Calculated properties

crystal	symmetry	system	method	remark	result
diffusion of the pair of substitutional Ti and a vacancy on Si sites in bulk C11b MoSi2	-	-	RPBE	not checked against measurements	migration barrier 1.05 eV
anatase TiO2	I41/amd	Au migration by the interstitial mechanism, path: the lowest for long-range travel, charge +1	PBEsol	not checked against measurements	migration barrier 1.06 eV; migration volume (positive if pressure raises the barrier) 3.0 Å³; slope of the migration barrier with tensile biaxial strain in the (001) plane -81 meV/%; slope of the migration barrier with tensile strain under uniaxial stress along [100] (minimum over orientations) -157 meV/%; slope of the migration barrier with tensile strain under uniaxial stress along [100] (maximum over orientations) 90 meV/%
TiTaN$_{2}$	I4$_{1}$/amd	rhodium hopping between interstitial positions, ordered alloy	optB86b-vdW on r2SCAN geometries	not checked against measurements	migration barrier (along [100]) 0.82 eV; migration barrier (in all three dimensions) 0.94 eV; solution energy at the highest saddle (against bulk Rh) 8.68 eV
diffusion of the pair of substitutional Mg and a vacancy on Ni sites along the Σ5 (310)[001] symmetric tilt grain boundary in CsCl-type NiAl	-	-	r²SCAN	not checked against measurements; a path might leave an antisite behind; a lower path may exist	migration barrier (along [1-30]) 4.46 eV; migration barrier in the easiest direction minus the bulk's -0.62 eV; migration barrier in the easiest direction minus the bulk's, plus the segregation energy -2.74 eV
IrSi	Pnma	zirconium diffusing by the vacancy mechanism, at an Ir lattice site with a paired Ir vacancy, cell axes ordered b < a < c	RPBE on r2SCAN geometries	not checked against measurements; activation energies built on it missed their lab check	migration barrier (along [010]) 2.29 eV; upper bound on the migration barrier (in all three dimensions) 2.95 eV; top of the highest hop in which the guest moves (above the lowest guest-vacancy pair) 2.29 eV
RuTi	Pm-3m	manganese diffusing by the vacancy mechanism, substitutional on the Ti site, paired with V_Ti	optB86b-vdW on r2SCAN geometries	not checked against measurements; an upper bound; a lower path may be missing; activation energies built on it missed their lab check	migration barrier (in all three dimensions) 2.58 eV; top of the highest hop in which the guest moves (above the lowest guest-vacancy pair) 2.35 eV
Ti$_{2}$CN	I4$_{1}$/amd	antimony diffusing by the vacancy mechanism, atomically ordered alloy, impurity substituting for titanium and paired with a vacant titanium site	r²SCAN	not checked against measurements; activation energies built on it missed their lab check	migration barrier (in all three dimensions) 4.46 eV; top of the highest hop in which the guest moves (above the lowest guest-vacancy pair) 2.76 eV
Ta$_{5}$N$_{6}$	P6$_{3}$/mcm	molybdenum hopping between interstitial positions	RPBE on r2SCAN geometries	not checked against measurements; a lower path may be missing; may be a little too low, as the path may rely on the cell's periodic images	migration barrier (within the (001) plane) 3.72 eV; upper bound on the migration barrier (in all three dimensions) 6.19 eV; solution energy at the highest saddle (against bulk Mo) 6.62 eV